Simulation summary

formula & system & method & remark & result \\
\hline
Cu₂O(100) with 5.6 bridging OH/nm² standing in for copper's native oxide, carrying the product of the reaction O-H* + MoO₂Br₂ → O-MoO₂Br* + HBr & reaction MoO2Br* + H2 → MoHOBr(OH)*, simulation cell cross-section 1.43 nm² & r2SCAN+rVV10 & - & atoms-in-molecules (AIM) charge of the reacting Mo atom at the transition state 2.42 e; atoms-in-molecules (AIM) charge of the reacting O atom at the transition state -0.97 e \\
clean Mo(110) surface & reaction Al(iBu)3 → Al(iBu)2* + iBu* (Al(iBu)3 = triisobutylaluminium) at a full inhibitor layer of (dimethylamino)trimethylsilane (bound by SiMe3(NMe2) → SiC5H14N* + ½ H2; 2.0 per nm²), less one molecule per cell,, simulation cell cross-section 1.54 nm² & r2SCAN+rVV10 & - & atoms-in-molecules (AIM) charge of the reacting Mo atom at the transition state 0.10 e; atoms-in-molecules (AIM) charge of the reacting Al atom at the transition state 1.75 e; atoms-in-molecules (AIM) charge of the reacting C atom at the transition state -0.43 e \\
TiN(111) covered by a full O layer sitting where the next N layer would be, one-third H-terminated, with the O-MoOCl₃* formed by O-H* + MoOCl₄ → O-MoOCl₃* + HCl & reaction MoOCl3* + H2 → MoHCl3(OH)*, simulation cell cross-section 0.93 nm² & r2SCAN+rVV10 & other bonds change too; the precursor's own reaction is doubtful & atoms-in-molecules (AIM) charge of the reacting Mo atom at the transition state 1.95 e; atoms-in-molecules (AIM) charge of the reacting O atom at the transition state -1.14 e \\
bare NiSi(010), in the setting Pnma, whose b is the shortest axis & reaction MoCl5 → MoCl4* + Cl* at a full inhibitor layer of butanethiol (bound by BuSH → C4H9S* + H*; 4.4 per nm²), 1.13 nm² cell & r2SCAN+rVV10 & the slab has a lower form & atoms-in-molecules (AIM) charge of the reacting Mo atom at the transition state 1.68 e; atoms-in-molecules (AIM) charge of the reacting Cl atom at the transition state -0.62 e \\
bare W(110) & reaction MoCl5 → MoCl4* + Cl* at a full inhibitor layer of butanal (bound by butanal → C4H7O* + ½ H2; 4.0 per nm²), less one molecule per cell,, 1.48 nm² cell & r2SCAN+rVV10 & other bonds change too; the inhibitors move aside, over an unknown barrier & atoms-in-molecules (AIM) charge of the reacting Mo atom at the transition state 1.10 e; atoms-in-molecules (AIM) charge of the reacting Cl atom at the transition state -0.61 e \\
amorphous Ta₂O₅ surface of 4.7 OH/nm² carrying the O-MoOF₃* product of the MoOF₄ step O-H* + MoOF₄ → O-MoOF₃* + HF & reaction MoOF3* + H2 → MoHOF2* + HF, simulation cell cross-section 1.27 nm² & r2SCAN+rVV10 & an unconfirmed saddle; one patch of a glass that a learned potential made; the precursor's own reaction is doubtful; the slab has a lower form & atoms-in-molecules (AIM) charge of the reacting Mo atom at the transition state 2.78 e; atoms-in-molecules (AIM) charge of the reacting F atom at the transition state -0.72 e \\
clean Cu(110) surface & reaction MoCl5 → MoCl4* + Cl* at a full inhibitor layer of butanethiol (bound by BuSH → C4H9S* + ½ H2; 5.6 per nm²), less one molecule per cell,, simulation cell cross-section 1.08 nm² & r2SCAN+rVV10 & the inhibitors move aside, over an unknown barrier & atoms-in-molecules (AIM) charge of the reacting Mo atom at the transition state 1.59 e; atoms-in-molecules (AIM) charge of the reacting Cl atom at the transition state -0.64 e \\
bare β-Mo2N(001) & reaction HfCl4 → HfCl3* + Cl*, simulation cell cross-section 1.44 nm² & r2SCAN+rVV10 & r2SCAN+rVV10's magnetism here may be an artefact; the slab has a lower form & atoms-in-molecules (AIM) charge of the reacting Mo atom at the transition state 0.56 e; atoms-in-molecules (AIM) charge of the reacting Hf atom at the transition state 1.72 e; atoms-in-molecules (AIM) charge of the reacting Cl atom at the transition state -0.67 e \\